DFT results

Ba4BiO8Y (space group Cmmm)
functional: DFT-LDA
volume: 17.1 Å³ per atom

Cd2Pb3S3Se2 (space group Imm2)
functional: PET-OMat-S (machine-learned potential)
volume: 25.8 Å³ per atom

Al6Pt5 (space group Immm)
functional: DFT-LDA
density of states within about 0.4 eV of the Fermi level: 0.310 states/eV per atom

C14H12N2O4 (space group P-1), +0.8% biaxial strain in the (001) plane
functional: DD-RSH-CAM
calculated smallest direct gap: 5.862 eV

AuCd2In2Ru (space group P4/mmm)
functional: r2SCAN meta-GGA
calculated band gap: 0.00 eV

C4HfSiZr2 (space group P3m1), at 5 GPa
functional: TASK
electron effective mass: 0.53 electron masses

AuBaCu2 (space group R-3m)
functional: DFT-LDA
density of states within about 0.2 eV of the Fermi level: 0.521 states/eV per atom
mean Fermi velocity: 4.860 10⁵ m/s

La2Pd4Pt2Al (space group C2/m), +1.2% uniaxial strain along [001]
functional: CHGNet 0.3.0 (machine-learned potential)
energy relative to the unstrained cell: 0.643 meV/atom
uniaxial stress, positive in tension: 0.902 GPa

CdIn2Se4 (space group P-42m)
functional: PBEsol+D3(BJ)
volume: 26.7 Å³ per atom

CoNb15 (space group Cmmm), -0.8% uniaxial strain along [010]
functional: GFN1-xTB (tight binding)
volume: 18.4 Å³ per atom

CoMo2Si2 (space group C2/m)
functional: PET-OMat-S (machine-learned potential)
remark: without LO-TO splitting
highest zone-center phonon: 510 cm⁻¹

MnFeCo3Ni3 (space group Cccm)
functional: MEAM (force field)
volume: 11.2 Å³ per atom

CoRhZr2 (space group Cmmm)
functional: MACE-MPA-0 (machine-learned potential)
formation energy: -0.52 eV per atom

Bi2CsMg4Sb (space group P4/mmm)
functional: DFT (PBEsol)
remark: doubtful
static dielectric constant: 16.8

In5AlN3As3 (space group P3m1)
functional: HSE06 hybrid DFT
density of states within about 0.4 eV of the Fermi level: 0.061 states/eV per atom

MgTe4Y2 (space group R-3m)
functional: optB88-vdW
electron effective mass: 0.39 electron masses

Ca2MoN4Sr (space group Pmn21)
functional: vdW-DF-cx
formation energy: -1.14 eV per atom

TiAu8 (space group I4/mmm)
functional: MACE-MPA-0 (machine-learned potential)
bulk modulus: 130 GPa

GeNbO4 (space group Cmmm), +2% biaxial strain in the (001) plane, other dimensions held
functional: PBEsol+DMFT
largest lasting moment of a d shell in the paramagnet: 0.180 μB
largest instantaneous moment of a d shell: 1.431 μB
mass enhancement of the quasiparticles: 1.162

C6H4BrNO (space group P21/c), at 4 GPa
functional: r2SCAN+D3(BJ)-ATM
calculated band gap: 2.70 eV

Ir3Pt3W2 (space group P-6m2), on the lattice of W2Ir3Co3
functional: MS0
density of states within about 0.2 eV of the Fermi level: 0.720 states/eV per atom

S4Se2Sn2W (space group P1), P1 order
functional: PET-OMat-S (machine-learned potential)
remark: doubtful: it includes the strain energy of another functional's geometry
energy relative to the C2/m order: -51.82 meV/atom

H6SnZn (space group R-3)
functional: DFT (PBEsol)
volume: 11.7 Å³ per atom

C3Y2Zr (space group P-3m1)
functional: r2SCAN meta-GGA
density: 5.559 g/cm³
mean distance to the nearest neighbour: 2.440 Å
lattice constant a: 3.486 Å
lattice constant c: 8.659 Å
mean distance from the C site to its 6 nearest neighbours: 2.479 Å

CaCl6Ti (space group R-3)
functional: PET-OMat-S (machine-learned potential)
elastic constant C44: 16.41 GPa
Poisson's ratio (Hill average): 0.188
longitudinal speed of sound in a polycrystal: 3.430 km/s
transverse speed of sound in a polycrystal: 2.126 km/s
elastic Debye temperature: 233.4 K

Co3Mo4Rh8Ru (space group Cm)
functional: r2SCAN+rVV10
magnetic moment: 0.27 μB per atom

GeLu2O2 (space group I4/mmm)
functional: MACE-MPA-0 (machine-learned potential)
bulk modulus: 69 GPa

CaCu2O6Zn3 (space group P31m)
functional: DFT (PBEsol)
magnetic moment: 0.17 μB per atom

CsIrF6 (space group R-3m), +1.5% uniaxial strain along [0001]
functional: r2SCAN meta-GGA
remark: doubtful: the average over energy may be far from the value at the Fermi level itself, and can even change the other way
density of states within about 0.2 eV of the Fermi level: 0.982 states/eV per atom

Cu2NiSn4 (space group R-3m), -4.5% biaxial strain in the (0001) plane
functional: DFT (PBEsol)
density of states within about 0.2 eV of the Fermi level: 0.415 states/eV per atom
energy relative to the unstrained cell: 40.03 meV/atom
mean in-plane stress, positive in tension: -6.909 GPa

O5V2 (space group I4/mmm), on the lattice of Nb2O5
functional: DFT-LDA
density of states within about 0.4 eV of the Fermi level: 0.309 states/eV per atom
largest spin moment on one atom: 0.502 μB

TaMoNiAl (space group F-43m)
functional: rMS-RPBEl
formation energy: -0.16 eV per atom